| Crystal | Symmetry | System | Functional | Remark | Result |
|---|---|---|---|---|---|
| the reaction CH3CH2CH2C* → CH3CH2CHC* + H* on Mo/Si-terminated tetragonal MoSi2(110) | - | - | harmonic transition-state theory on rev-vdW-DF2 | this method missed its lab check on barriers | base-10 logarithm of the forward reaction rate constant in s⁻¹ at 200 °C 7.9; base-10 logarithm of the forward reaction rate constant in s⁻¹ at 300 °C 8.9; base-10 logarithm of the forward reaction rate constant in s⁻¹ at 400 °C 9.6; log10(k_rev/s⁻¹) at 300 °C, per site at unit coverages 10.4 |
| α-Al2O3 | R-3c | Si on Al's site next to Zr on Al's site, charge -1, spin 1/2, about C1 symmetry | HSE06 | this charge is never the stable one | total spin population on the Al atoms 0.06 electrons; total spin population on the O atoms 0.29 electrons; total spin population on the Si atoms 0.01 electrons; total spin population on the Zr atoms 0.63 electrons |
| TiC | Fm-3m | Fe migration by the vacancy mechanism, on C's site, paired with a vacancy of C | optB86b-vdW on r2SCAN geometries | the same calculation in r2SCAN missed its lab check; a lower path may be missing | activation energy of diffusion at a fixed vacancy concentration 1.89 eV |
| a-Ga-Zn-O (cation ratio Ga:Zn = 1:2) | - | Ga atom (bonded to 4 O; 3.80 Å from the defect) at an O vacancy holding two H (charge 0; as two H on metals; the missing O was bonded to 1 Ga and 3 Zn; nearest metals Zn at 2.0 Å, Ga at 2.2 Å, Zn at 2.3 Å, Zn at 2.3 Å and Ga at 3.3 Å) | r2SCAN | not checked against measurements; a learned potential made the glass; with the core hole its sign may differ | ΔEB(Ga 1s, initial state) with respect to the pristine-film Ga average -0.04 eV; initial-state chemical shift of the Ga 1s XPS binding energy from the same atom's defect-free value 0.27 eV |
| reaction cyclo[C(CH2)CHCCHCH]* → cyclo[C(CH2)CCCHCH]* + H* on Al-terminated D023-ZrAl3(110) | - | - | RPBE//rev-vdW-DF2 | not checked against measurements | ΔEr (each adsorbed species calculated separately) -0.08 eV |
| second reaction intermediate of aqueous-phase cleavage of SiF3-OSi(OH)3, a SiO2 cluster model, at the Si-O bond by the F⁻ anion | - | 2 further explicit waters, etchant at 1 mol/L, associative path; at this point: adduct | B3LYP-D4/C-PCM | - | internuclear distance of the scissile Si–O bond to the leaving group 1.730 Å |
| amorphous phase of In-Ga-Zn-O with 3:2:1 cation stoichiometry | - | O atom (bonded to 3 In and 1 Zn at 2.00 to 2.22 Å), defect-free, quenched sample 5 | r2SCAN | such values missed their lab check; a learned potential made the glass | ¹⁷O quadrupolar coupling constant C_Q 1.00 MHz; quadrupole asymmetry parameter η 0.45 |
| MgO(100) after 2.8 per nm² O-to-2 F replacements on the bare surface | - | recoil ejection of F from the surface, kick along the outward normal to the F atom, which has 4 F-Mg bonds to the surface and lies 2.01 Å below the highest atom, 1.41 nm² cell at 0 K | r2SCAN molecular dynamics | not checked against measurements | estimated kinetic energy remaining in the outward motion of F once free of the surface, given a recoil of 17.41 eV 1.06 eV |